Simulation summary

Calculations on the (0001) surface plane of lanthanum heptatantalate [P-6c2, No. 188] with r2SCAN meta-GGA yield an adsorption energy of NH3 at a cation site of -2.24 eV.
Calculations on the (110) surface plane of GdSb8(BF4)7F36 [Pm, No. 6] with r2SCAN+rVV10 yield a specific surface energy of 0.1 J/m^2.
Calculations on hydrogen in an interstitial position in Ta6MoN7 [P3_1, No. 144] with r2SCAN meta-GGA yield a binding energy (BE) of one additional H atom of -1.44 eV, a relaxation volume Ω_rel of an interstitial hydrogen atom of 2.8 Å^3 and a M_tot(host cell + one H atom) − M_tot(host cell) of 0.00 μB.
Calculations on TbNi3GaB [P6/mmm] with r2SCAN meta-GGA yield a mean atomic volume of 13 Å^3/atom.
With r2SCAN meta-GGA, we obtain for LiCaZnSiC6 [P-3m1, No. 164] a bulk modulus B_0 of 103 GPa.
With r2SCAN meta-GGA, we obtain for the (10-12) surface plane of LaNiSnH2 [P6_3/mmc, No. 194] (different cut, spin-unpolarized) a workfunction of 3.6 eV.
With r2SCAN, harmonic, we obtain for PdSn2 [F-43m] a softest optical mode frequency at the Γ point (r2SCAN, negative for an unstable mode) of 34 1/cm, a highest zone-centre mode frequency from r²SCAN, neglecting LO–TO splitting of 160 1/cm, a DFT (r2SCAN) frequency of the lowest-lying period-doubling lattice mode (imaginary taken as negative) of 26 1/cm, a r2SCAN most negative phonon frequency (0 if no imaginary modes) of 0 1/cm, a r²SCAN maximum phonon frequency ω_max of 160 1/cm and a r2SCAN phonon frequency averaged over all modes of 99 1/cm.
With HSE06 hybrid DFT, we obtain for Li4Sr4Sb3As [P6_3/mmc, No. 194] a calculated smallest direct gap of 1.50 eV and a calculated band gap including spin-orbit coupling of 1.31 eV.
Calculations on Li2Cd2S3 [R-3m, No. 166] with an optimally tuned hybrid (PBE-based, with a spin-orbit correction) yield a calculated optimally tuned hybrid-functional separation between the lowest direct gap and the fundamental gap of 0.18 eV.
With r2SCAN+rVV10, we obtain for Cs2SnWN4 [I-4, No. 82] a calculated smallest direct gap of 3.31 eV.
With r2SCAN meta-GGA, we obtain for RbIO3 [R3m] a shear modulus of 17 GPa and an elastic modulus (E) of 41 GPa.
With r2SCAN meta-GGA, we obtain for the (01-11) surface plane of Ni2In2Ga [P-3m1, No. 164] (spin-paired calculation) a workfunction of 4.3 eV.
With a learned potential, harmonic, on a structure that the potential relaxed and DFT didn't, we obtain for PbBi6O4(PO4)4 [P-1] a minimum optical mode frequency at Γ from a machine-learning force field (MLFF, imaginary modes negative) of 37 1/cm, a highest Γ-point phonon frequency without LO-TO splitting (machine-learning potential) of 1063 1/cm, a phonon ω_min over cell-doubling q (ML potential, < 0 if imaginary) of 28 1/cm, a frequency of the most unstable phonon mode with a machine-learned interatomic potential (negative, or 0 if all modes are stable) of 0 1/cm, a highest phonon wavenumber calculated with a machine-learning force field of 1136 1/cm and a mean phonon frequency ⟨ω⟩ (MLIP) of 403 1/cm.
With r2SCAN meta-GGA, we obtain for the (010) surface of Pt4AgSn5 [Cmcm] a workfunction of 4.4 eV.
In the lab, Cr5B3 (I4/mcm) shows a work function of 2.74 eV (298 K). With r2SCAN meta-GGA, we obtain for the (310) surface plane of Cr5B3 [I4/mcm, No. 140] (spin-paired calculation) a workfunction of 4.5 eV.
Calculations on Ca16La7BeSb8O48 [P1, No. 1] with r2SCANh yield a calculated band gap of 1.6 eV.
With G0W0 with spin-orbit coupling, we obtain for BiSbO2S [C2/m] a calculated band gap of 2.3 eV.
Calculations on LiLaO(O2) [P21/c] with r2SCAN meta-GGA yield a shear modulus of 32 GPa and an elastic modulus (E) of 86 GPa.
Calculations on Ti5N6 [P3, No. 143] with revTPSS yield a net magnetic moment μ of 0.0 μB/atom.
With HSE06 hybrid DFT, we obtain for ScHf4O9(OH) [Pca21] a calculated band gap of 5.6 eV.
Calculations on TiFe3Co8Si4 [Pm-3m, No. 221] with r2SCAN meta-GGA yield a mean atomic volume of 11 Å^3/atom.
With r2SCAN+rVV10, we obtain for RaSn12Te13 [P1, No. 1] a ΔE_f of -0.4 eV per atom.
With HSE06 hybrid DFT, we obtain for Chevrel-phase MgMo3Se4 [P-1, No. 2] a calculated band gap of 1.7 eV.
Calculations on ZrSe [I4_1md, No. 109] with r2SCAN+rVV10 yield a mean atomic volume of 20 Å^3/atom.